| Compound | Case | Theory | Remark | Result |
|---|---|---|---|---|
| reaction MoO2(acac)2* → MoO2(acac)* + acac* on Mo(110) precovered with 1.1 acac per nm² | 1.75 nm² cell, acac: acetylacetonate | harmonic transition-state theory on r2SCAN+rVV10//rev-vdW-DF2 | the same calculation in rev-vdW-DF2 missed its lab check on clean surfaces' barriers; the program warned about an electronic state; the barrier may be far too high, as the path may not begin at the reactant's lowest pose; the search may have missed a lower arrangement of the layer; may be too fast, as any rise to the separated fragments isn't counted | base-10 logarithm of the forward reaction rate constant in s⁻¹ at 200 °C 6.9; base-10 logarithm of the forward reaction rate constant in s⁻¹ at 300 °C 8.0; base-10 logarithm of the forward reaction rate constant in s⁻¹ at 400 °C 8.7 |
| monoclinic hafnia | C substitutional on O next to a Ta substitutional on Hf, charge +2, spin 1/2, on the O site with 3 Hf at a mean 2.08 Å, about C1 symmetry, nucleus: O with 1 Ta at 2.01 Å and 2 Hf at 2.11 to 2.20 Å, 2.6 Å from the atom with the most spin | HSE06 | - | principal component of A(¹⁷O) with the smallest absolute value -5.08 MHz; intermediate-magnitude principal value of the ¹⁷O hyperfine tensor -5.39 MHz; ¹⁷O principal hyperfine coupling constant (largest in magnitude) -31.3 MHz; core-polarization contribution to the ¹⁷O isotropic hyperfine coupling constant 7.04 MHz |
| (101) face of alpha-cristobalite SiO2 carrying 4.9 hydroxyls per square nanometre as single silanols | C atom (in C4H11N2Sb; bonded to 3 H and N; C-N 1.45 Å) of the adsorbed product of the step O-Sb(NMe2)2* + H → O-Sb(NMe2)(NMeCH2)* + H2 (earlier: Sb(NMe2)3 binds at O-H and loses NMe2 as HNMe2), coverage 0.61 per nm² | r2SCAN ΔSCF on r2SCAN+rVV10 geometries | not checked against measurements; the product may have lower forms | initial-state part of the C 1s shift (relative to C bonded to 3 H and N in gaseous Sb(NMe2)3) 1.34 eV |
| SiO2/4H-SiC(1-100) | C atom (bonded to 1 C at 1.46 Å and 3 Si at 1.89 to 1.91 Å; bonded to the added C; 0.3 Å into the 4H-SiC from the interface) at interstitial C (charge -1; spin moment 1 μB; 1.1 Å into the amorphous SiO2 from the interface) in a stack | PBEsol ΔSCF on HSE06 geometries | atoms' shifts narrowly missed their lab check; one small model of the interface; includes a wider rearrangement of the stack; atoms move off their sites | C 1s core-level shift in the initial-state approximation, relative to the average for atoms inside the 4H-SiC in the absence of the defect 0.04 eV; core-hole screening component of the carbon 1s XPS shift from the mean peak position inside the 4H-SiC without the defect 0.36 eV |
| reaction SiH2I2* → SiHI2* + H* on Si-terminated MnP-type RhSi(011) (axes b < a < c) precovered with 4.4 PF3 per nm² | 1.58 nm² cell | RPBE//rev-vdW-DF2 | the reactant is unbound in this method, so this means little | intrinsic activation energy of the surface step, from the adsorbed reactant 2.14 eV |
| Si–N bond cleavage in the silicon nitride cluster model Si(NHSiH3)2(NH2)-NHSiH3 by F⁻ with NH4⁺ in aqueous solution | 3 further explicit waters, etchant at 1 mol/L, its parts already together, an alternative to the lowest path found, associative path | r2SCAN-D4/SMD//B3LYP-D4 | this method missed its lab check; ωB97M-V's Si-N barriers are far below those from measured etch rates | largest free energy barrier at 25 °C measured from the reactants or any preceding minimum 47.1 kJ mol⁻¹ |
| Ga-Zn-O in the amorphous phase (Ga:Zn at. ratio 5:1) | O atom (bonded to 3 Ga at 1.80 to 1.93 Å), defect-free, quenched sample 4 | r2SCAN | such values missed their lab check; a learned potential made the glass | ¹⁷O quadrupole coupling constant (C_Q) 6.05 MHz; quadrupolar asymmetry 0.11 |
| cubic diamond (carbon) | Al on a lattice site next to a C self-interstitial, charge 0, spin 1/2, about C1 symmetry | DD-PBE0 on HSE06 geometries | - | spin population summed over all Al atoms 0.00 electrons; spin population summed over all C atoms 1.00 electrons |